Simulation summary

Crystal, Space group, Case, Theory, Remark, Result
Ti3AlC, Pm-3m, "Zn substituting for Al, 1 in 8", r2SCAN+rVV10+SOC, -, density of states within about 0.4 eV of the Fermi energy 0.605 states/eV per atom
ZrFeCoGa, F-43m, "neutral Ga vacancy, 32-atom cell", DFT (r2SCAN), -, density of states within about 0.4 eV of the Fermi energy 0.782 states/eV per atom
L12 TiIr3, No. 221, "Mo_Ti center, substitution level 1/8", TM, -, density of states within about 0.4 eV of the Fermi energy 0.651 states/eV per atom
Ca2Rh3Al, No. 166, "v_Al^0 center, 24 atoms per supercell", SOGGA, -, density of states within about 0.4 eV of the Fermi energy 0.792 states/eV per atom
filled skutterudite BaRu4Sb12, -, -, DFT (r2SCAN), -, density of states within about 0.4 eV of the Fermi energy 0.638 states/eV per atom
Zr3AlC2 MAX phase, No. 194, -, HISS, -, density of states within about 0.4 eV of the Fermi energy 0.207 states/eV per atom
ordered Sn0.0625Ge0.6875Si0.25, No. 1, -, GFN1-xTB (tight binding), -, density of states within about 0.4 eV of the Fermi energy 0.098 states/eV per atom
RuIr2NiAl4, No. 99, -, hybrid DFT (HSE06), -, density of states within about 0.4 eV of the Fermi energy 0.163 states/eV per atom
Hf4SiP, No. 124, "Ta_Hf center, substitution level 1/16", DFT (r2SCAN), -, density of states within about 0.4 eV of the Fermi energy 0.386 states/eV per atom
ScInCS, No. 10, -, DFT (r2SCAN), -, density of states within about 0.4 eV of the Fermi energy 0.162 states/eV per atom; mixing energy relative to Sc2CS and In2CS in the R-3m structure 25.13 meV atom⁻¹
hexagonal Pd2Ge, No. 189, -, MS-PBEl, -, density of states within about 0.4 eV of the Fermi energy 0.234 states/eV per atom
Ca2Pt3AlGe4, P-4m2, "neutral H interstitial, 30-atom cell", r2SCAN+SOC, -, density of states within about 0.4 eV of the Fermi energy 0.345 states/eV per atom
Nb2AlC MAX phase, No. 194, "Pt_Al center, substitution level 1/8", DFT (r2SCAN), -, density of states within about 0.4 eV of the Fermi energy 0.398 states/eV per atom
SrNi3Al2, No. 191, "In_Al center, substitution level 1/12", DFT (r2SCAN), -, density of states within about 0.4 eV of the Fermi energy 0.423 states/eV per atom
Ti3CrCN3, No. 160, "Sn_Ti center (site 1 of 3), with 16.7% tin", vdW-DF-cx, -, density of states within about 0.4 eV of the Fermi energy 0.343 states/eV per atom; spin polarization P close to the Fermi level 3.80 %; total magnetization of the cell 4.372 μB; maximum spin magnetic moment on a single atom 2.352 μB
BaNi3Zn2, No. 191, "Ga_Zn center, with 16.7% gallium", DFT (r2SCAN), -, density of states within about 0.4 eV of the Fermi energy 0.466 states/eV per atom
ScAu2Zn, No. 225, -, DFT (LDA), -, density of states within about 0.4 eV of the Fermi energy 0.473 states/eV per atom
Nb3WSi2C6, No. 156, -, DFT (LDA), -, density of states within about 0.4 eV of the Fermi energy 0.460 states/eV per atom
Ta3MoAs4P4, No. 8, "Pb_Ta center (next to 5 As, 3 P and 3 Ta), substitution level 1/9", hybrid DFT (HSE06), -, density of states within about 0.4 eV of the Fermi energy 0.268 states/eV per atom
PdNiGe, No. 129, "Mg_Ni center, substitution level 1/8", HISS, -, density of states within about 0.4 eV of the Fermi energy 0.290 states/eV per atom
TiVRhGa, No. 216, "Cu_Rh center, substitution level 1/8", DFT (PBEsol), "doubtful: the moment doesn't fit the electron count, so bands are partly filled on this k-mesh", density of states within about 0.4 eV of the Fermi energy 0.569 states/eV per atom; spin polarization P close to the Fermi level -46.54 %; total magnetization of the cell 22.19 μB; maximum spin magnetic moment on a single atom 2.171 μB
Hf5Se8, No. 12, -, DFT (r2SCAN), -, density of states within about 0.4 eV of the Fermi energy 0.378 states/eV per atom
Ti2NbZn3, No. 123, "Ta_Ti center, substitution level 1/8", DFT (PBEsol), -, density of states within about 0.4 eV of the Fermi energy 0.804 states/eV per atom
HfTe, No. 187, -, DFT (r2SCAN), -, density of states within about 0.4 eV of the Fermi energy 0.166 states/eV per atom